Simulation summary

When the reaction Hf* + 4 Cl* + 2 HI(g) → Hf vacancy + HfCl2I2(g) + 2 HCl(g) at a top Hf atom (originally bonded to 4 O and 3 Cl) on Cl-covered monoclinic HfO2(-111), 9.2 Cl atoms/nm² (1.31 nm² cell) is calculated with rev-vdW-DF2//r2SCAN+rVV10 (remark: r2SCAN+rVV10 missed its lab check on which materials etch; includes the strain of a crowded layer; may include a rearrangement of the surface), the energy change of the overall reaction per etched atom is 1.09 eV.
We ran rev-vdW-DF2//r2SCAN+rVV10 on the etch reaction CaF2(s) + 2 CH4(g) → Ca(CH3)2(g) + 2 HF(g) of bulk solid CaF2 (space group Fm-3m) (remark: only r2SCAN+rVV10 has a lab check's verdict) and found that its energy change of the overall reaction per etched atom is 9.60 eV.
We ran HSE06-D3(BJ)//r2SCAN+rVV10 on the reaction Sc* + 3 F* + 2 PMe3(g) → Sc vacancy + ScF3(PMe3)2(g) at a top Sc atom (originally bonded to 5 F) on ScF3(100) slab at its fivefold-coordinated site (1.62 nm² cell) (remark: not checked against measurements; the vacancy's form may be peculiar to r2SCAN+rVV10) and found that its energy change of the overall reaction per etched atom is 3.59 eV.
We ran ωB97M-V//r2SCAN+rVV10 on the reaction Al* + 3 H(Me2amd)(g) → Al vacancy holding 3 H + Al(Me2amd)3(g) (Me2amd = N,N'-dimethylacetamidinate) at a top Al atom (originally bonded to 3 O) on α-Al2O3 (0001), clean surface (1.37 nm² cell) (remark: r2SCAN+rVV10 missed its lab check on which materials etch) and found that its energy change of the overall reaction per etched atom is -0.92 eV.
We ran r2SCAN+rVV10 on the reaction Ga* + 3 F* + 2 Sn(acac)2(g) → Ga vacancy + GaF(acac)2(g) + 2 SnF(acac)(g) at a top Ga atom (originally bonded to 5 F) on amorphous form of GaF3 (1.39 nm² cell) (remark: this method missed its lab check on which materials etch; one site of one small amorphous model) and found that its energy change of the overall reaction per etched atom is 1.52 eV.
When the reaction Al* + 3 F* + 3 HNMe2(g) → Al vacancy + Al(NMe2)3(g) + 3 HF(g) at a top Al atom (originally bonded to 5 F) on amorphous form of AlF3 (1.39 nm² cell) is calculated with r2SCAN+rVV10 (remark: this method missed its lab check on which materials etch; one site of one small amorphous model), the energy change of the overall reaction per etched atom is 7.57 eV.
We ran HSE06-D3(BJ)//r2SCAN+rVV10 on the reaction La* + 3 F* + 3 HCOOH(g) → La vacancy + La(HCOO)3(g) + 3 HF(g) at a top La atom (originally bonded to 9 F) on LaF3(0001) (1.33 nm² cell) (remark: r2SCAN+rVV10 missed its lab check on which materials etch) and found that its energy change of the overall reaction per etched atom is 5.60 eV.
We ran rev-vdW-DF2//r2SCAN+rVV10 on the reaction In* + 3 F* + Sn(acac)2(g) → In vacancy + InF2(acac)(g) + SnF(acac)(g) at a top In atom (originally bonded to 3 O and 3 F) on fluorinated (111) surface of cubic bixbyite In2O3, 3.4 F atoms/nm² (1.78 nm² cell) (remark: r2SCAN+rVV10 missed its lab check on which materials etch) and found that its energy change of the overall reaction per etched atom is 4.49 eV.